GAM predicts that orthorhombic Au2Al(110) surface (#36) (9.6 Å slab) (remark: doubtful: it includes the strain energy of another functional's geometry) has a surface energy of 1.01 J/m².
HSE12s predicts that the (110) surface of Ta8Ir (I4/mmm) (20.5 Å film) (remark: doubtful: it includes the strain energy of another functional's geometry) has a surface energy of 2.96 J/m².
DFT (PBEsol) predicts that rhombohedral Co2Ni3(10-11) surface (#166) (8.4 Å slab) has a surface energy of 2.85 J/m².
HSE06 hybrid DFT predicts that monoclinic CoCu3(010) surface (#12) (4.9 Å slab) (remark: doubtful: it includes the strain energy of another functional's geometry) has a surface energy of 1.54 J/m².
DFT (PBEsol) gives tetragonal Ta8Pd(100) surface (#139) (4.8 Å slab) a surface energy of 3.22 J/m².
HSE06 hybrid DFT predicts that the (100) surface of SrLaGe4 (I-4m2) (9.0 Å film) (remark: doubtful: it includes the strain energy of another functional's geometry) has a surface energy of 0.76 J/m².
PET-OMat-S (machine-learned potential) predicts that tetragonal Ca2PdIn(110) surface (#123) (5.0 Å slab) has a surface energy of 0.60 J/m².
DFT-LDA predicts that the (11-20) surface of Sr2CN2F2 (P-3m1) (10.0 Å film) (remark: doubtful: it includes the strain energy of another functional's geometry) has a surface energy of 0.65 J/m².
HSE06 hybrid DFT gives tetragonal Ca4Al2N(110) surface (#141) (6.8 Å slab) (remark: doubtful: it includes the strain energy of another functional's geometry) a surface energy of 0.93 J/m².
r2SCAN meta-GGA predicts that tetragonal MnFe2PdNi2(110) surface (#99) (5.5 Å slab) (remark: doubtful: it includes the strain energy of another functional's geometry) has a surface energy of 1.95 J/m².
r2SCAN meta-GGA gives orthorhombic MgY6Ru5(001) surface (#71) (14.4 Å slab) a surface energy of 1.66 J/m².
HSE06 hybrid DFT gives cubic GdCu2In(110) surface (#225) (9.3 Å slab) (remark: doubtful: it includes the strain energy of another functional's geometry) a surface energy of 1.23 J/m².
PET-OMAD-S (machine-learned potential) predicts that monoclinic Nb2Te3(010) surface (#12) (5.5 Å slab) has a surface energy of 0.92 J/m².
rev-vdW-DF2 gives the (11-20) surface of PtCuAl (P-3m1) (6.4 Å film) (remark: doubtful: it includes the strain energy of another functional's geometry) a surface energy of 1.56 J/m².
rMS-RPBEl predicts that rhombohedral NaCrSe2(11-20) surface (#160) (5.6 Å slab) (remark: doubtful: it includes the strain energy of another functional's geometry) has a surface energy of 0.61 J/m².
rev-vdW-DF2 gives tetragonal HfGeTe(100) surface (#129) (3.8 Å slab) (remark: doubtful: it includes the strain energy of another functional's geometry) a surface energy of 0.89 J/m².